Simulation summary

Compound	Case	Theory	Remark	Result
amorphous InGaZnO4 (cooled at 270 K/ps)	O atom (bonded to 2 Ga and 1 Zn; 2.84 Å from the defect) at an O vacancy (charge 0; the missing O was bonded to 1 Ga and 2 Zn; nearest metals Ga at 1.5 Å, Zn at 1.7 Å, Zn at 1.9 Å, Ga at 2.7 Å and Ga at 2.7 Å)	r2SCAN	such values missed their lab check; a learned potential made the glass; includes a lasting rearrangement of the glass	quadrupole coupling C_Q of ¹⁷O 5.39 MHz; field-gradient asymmetry η 0.56
amorphous indium-gallium oxide (2:1 In:Ga)	O atom (bonded to 3 In at 2.09 to 2.17 Å), defect-free, quenched sample 1	r²SCAN with semicore states	such values missed their lab check; a learned potential made the glass	quadrupole coupling C_Q of ¹⁷O 3.79 MHz
amorphous indium gallium zinc oxide with an atomic ratio of In:Ga:Zn = 1:1:2	O atom (bonded to 1 In and 3 Zn; 3.04 Å from the defect) at an O vacancy holding two H (charge +2; as one H on metal and a hydroxyl; the missing O was bonded to 2 In and 2 Zn; nearest metals Zn at 1.8 Å, In at 2.1 Å, In at 2.4 Å, Zn at 3.0 Å and Ga at 3.4 Å)	r2SCAN	such values missed their lab check; a learned potential made the glass; the sign means little, as η is near 1	quadrupole coupling C_Q of ¹⁷O 1.35 MHz; field-gradient asymmetry η 0.95
amorphous indium gallium zinc oxide with an atomic ratio of In:Ga:Zn = 1:3:2	O atom (bonded to 2 Ga and 1 Zn; 3.17 Å from the defect) at interstitial H (charge +1; as a hydroxyl; nearest metals Zn at 2.4 Å, Ga at 2.4 Å, In at 2.7 Å, Zn at 3.1 Å and In at 3.1 Å)	LAK on r²SCAN geometries	such values missed their lab check; a learned potential made the glass	quadrupole coupling C_Q of ¹⁷O 4.78 MHz
amorphous indium gallium zinc oxide with an atomic ratio of In:Ga:Zn = 5:1:6	O atom (bonded to 2 In, 1 Ga and 1 Zn; 2.75 Å from the defect) at interstitial H (charge -1; as H on metal; nearest metals In at 1.9 Å, In at 2.0 Å, In at 2.2 Å, Zn at 2.9 Å and In at 3.5 Å)	r2SCAN	such values missed their lab check; a learned potential made the glass; usually not the lowest form at this charge; includes a lasting rearrangement of the glass	quadrupole coupling C_Q of ¹⁷O 1.97 MHz; field-gradient asymmetry η 0.71
amorphous indium gallium zinc oxide with an atomic ratio of In:Ga:Zn = 3:1:2	O atom (bonded to 1 Ga and 3 Zn; 2.95 Å from the defect) at interstitial H (charge +1; as a hydroxyl; nearest metals Zn at 2.4 Å, In at 2.5 Å, In at 2.7 Å, Ga at 3.0 Å and In at 3.0 Å)	r2SCAN	such values missed their lab check; a learned potential made the glass	quadrupole coupling C_Q of ¹⁷O -0.59 MHz; field-gradient asymmetry η 0.89
glassy Ga₂O₃	O atom (bonded to 3 Ga at 1.78 to 1.94 Å), defect-free, quenched sample 3	r2SCAN	such values missed their lab check; a learned potential made the glass	quadrupole coupling C_Q of ¹⁷O 6.13 MHz; field-gradient asymmetry η 0.28
amorphous In-Ga-Zn oxide (In:Ga:Zn = 5:1:3)	O atom (bonded to 2 In and 2 Zn at 1.99 to 2.23 Å) (the higher in coupling of 2 such), defect-free, quenched sample 4	r2SCAN	such values missed their lab check; a learned potential made the glass	quadrupole coupling C_Q of ¹⁷O 2.93 MHz; field-gradient asymmetry η 0.39
amorphous indium gallium zinc oxide with an atomic ratio of In:Ga:Zn = 2:1:1	O atom (bonded to 3 In and 1 Ga at 1.97 to 2.17 Å), defect-free, quenched sample 2	r2SCAN	such values missed their lab check; a learned potential made the glass	quadrupole coupling C_Q of ¹⁷O 2.74 MHz; field-gradient asymmetry η 0.87
amorphous In-Ga oxide (In:Ga = 1:1)	O atom (bonded to 1 In and 2 Ga; 2.82 Å from the defect) at interstitial H (charge -1; as a hydroxyl; nearest metals Ga at 2.4 Å, Ga at 2.5 Å, In at 2.7 Å, In at 2.7 Å and Ga at 2.7 Å)	r2SCAN	such values missed their lab check; a learned potential made the glass; metals trap two of the electrons, and in HSE06 such forms are almost never as stable as charge +1; includes a lasting rearrangement of the glass	quadrupole coupling C_Q of ¹⁷O 5.42 MHz; field-gradient asymmetry η 0.15
glassy In₂O₃	O atom (bonded to 4 In; 3.83 Å from the defect) at an O vacancy (charge +2; the missing O was bonded to 3 In; nearest metals In at 2.5 Å, In at 2.9 Å, In at 3.2 Å, In at 3.6 Å and In at 3.8 Å)	LAK on r²SCAN geometries	such values missed their lab check; a learned potential made the glass; includes a lasting rearrangement of the glass; the sign means little, as η is near 1	quadrupole coupling C_Q of ¹⁷O 2.59 MHz
amorphous indium gallium zinc oxide with an atomic ratio of In:Ga:Zn = 3:1:1	O atom (bonded to 4 In; 3.08 Å from the defect) at an O vacancy holding one H (charge -1; as H on metal; the missing O was bonded to 3 In; nearest metals In at 1.8 Å, In at 2.0 Å, In at 2.5 Å, Zn at 2.6 Å and In at 3.6 Å)	HSE06 on r²SCAN geometries	such values missed their lab check; a learned potential made the glass; metals trap two of the electrons, and in HSE06 such forms are almost never as stable as charge +1	quadrupole coupling C_Q of ¹⁷O 4.11 MHz
amorphous gallium-zinc oxide (2:1 Ga:Zn)	O atom (bonded to 2 Ga and 1 Zn; 3.16 Å from the defect) at an O vacancy holding two H (charge +2; as one H on metal and a hydroxyl; the missing O was bonded to 3 Ga; nearest metals Ga at 1.6 Å, Ga at 2.0 Å, Ga at 2.7 Å, Ga at 3.4 Å and Ga at 3.4 Å)	LAK on r²SCAN geometries	such values missed their lab check; a learned potential made the glass; includes a lasting rearrangement of the glass	quadrupole coupling C_Q of ¹⁷O -5.47 MHz
amorphous indium gallium zinc oxide with an atomic ratio of In:Ga:Zn = 4:2:3	O atom (neighbours Zn at 2.04 Å (which has 3 O), Zn at 2.08 Å (4 O), In at 2.19 Å (6 O), In at 2.22 Å (6 O); 2.57 Å from the defect) at an O vacancy holding one H (charge -1; as H on metal; the missing O was bonded to 2 In and 2 Zn; nearest metals Zn at 1.8 Å, Zn at 1.9 Å, In at 2.1 Å, In at 2.5 Å and Zn at 3.6 Å)	r2SCAN	such values missed their lab check; a learned potential made the glass; it may ionize in a larger cell; metals trap two of the electrons, and in HSE06 such forms are almost never as stable as charge +1; the sign means little, as η is near 1	quadrupole coupling C_Q of ¹⁷O 1.89 MHz; field-gradient asymmetry η 0.96
amorphous indium gallium zinc oxide with an atomic ratio of In:Ga:Zn = 2:3:1	O atom (bonded to 2 In and 1 Ga; 3.56 Å from the defect) at interstitial H (charge +1; as a hydroxyl; nearest metals Ga at 2.6 Å, In at 2.6 Å, Ga at 2.7 Å, In at 2.8 Å and In at 3.0 Å)	r2SCAN	such values missed their lab check; a learned potential made the glass	quadrupole coupling C_Q of ¹⁷O 5.29 MHz; field-gradient asymmetry η 0.56
amorphous indium gallium zinc oxide with an atomic ratio of In:Ga:Zn = 2:2:1	O atom (bonded to 2 In and 1 Ga; to 2 In, 1 Ga and 1 Zn without the defect; 3.74 Å from the defect) at interstitial H (charge +1; as a hydroxyl; nearest metals Ga at 2.3 Å, Ga at 2.4 Å, Ga at 2.6 Å, Zn at 2.7 Å and In at 2.7 Å)	HSE06 on r²SCAN geometries	such values missed their lab check; a learned potential made the glass; the sign means little, as η is near 1	quadrupole coupling C_Q of ¹⁷O -4.54 MHz